Simulation summary

Formula, System, Method, Remark, Bader charge on the attacked Nb atom [e], Bader charge on the leaving O atom [e], Partial charge (Bader) on the attacking H of the molecule [e], Bader charge of the transferred hydrogen [e]
Nb2O5 with an amorphous structure, "reaction Nb-O + H2 → Nb-H + H-O of one molecule with one Nb-O bond, initial state with the molecule next to one representative site: d(Nb–O) = 2 Å, ∠Nb–O–Nb = 163°, attacked Nb neighbors 6 O, leaving O neighbors 2 Nb", r2SCAN+rVV10, a learned potential made the glass, 2.86, -1.14, 0.00, -0.02